DFT results

tetragonal molybdenum monoboride was studied in DFT (PBEsol) (remark: not checked against measurements), where its λ equals 0.383, its electron–phonon transport coupling parameter λtr for current along a equals 0.414, its transport electron-phonon coupling constant λtr along c equals 0.371 and its ωln (log-averaged phonon frequency) equals 31.9 meV.